crystal  symmetry  theory  modulus of rigidity [GPa]  modulus of elasticity in tension [GPa]
Tl<sub>2</sub>La<sub>5</sub>  C2/c  r2SCAN meta-GGA  12  32
Mg<sub>2</sub>S<sub>2</sub>Cl<sub>3</sub>  P-1  r2SCAN meta-GGA  6  16
Zn<sub>4</sub>Ir<sub>6</sub>CsAs<sub>2</sub>  P4/mmm  r2SCAN meta-GGA  47  119
PtNiO<sub>3</sub>  P-1  r2SCAN+U  93  245
H<sub>9</sub>O<sub>17</sub>N<sub>5</sub>  P6<sub>3</sub>  r2SCAN+rVV10  6  17
Ir<sub>8</sub>Ta<sub>5</sub>Ti<sub>3</sub>Li<sub>3</sub>Si<sub>8</sub>  R3m  r2SCAN meta-GGA  96.8  251
HfPb<sub>2</sub>O<sub>6</sub>  P4<sub>2</sub>/mnm  r2SCAN meta-GGA  71  187
ThGeO4  I41/a  r2SCAN meta-GGA  71  189
hexagonal TlTa7Mo2N10  P-6m2, No. 187  r2SCAN+rVV10  147  373
Zn3BeTe4  P63mc  r2SCAN+rVV10  28  72
Ga<sub>6</sub>MoTi  P4/mmm  r2SCAN meta-GGA  84  207
V<sub>4</sub>Ca<sub>4</sub>Na<sub>5</sub>O<sub>17</sub>  I-4  r2SCAN+U  32  84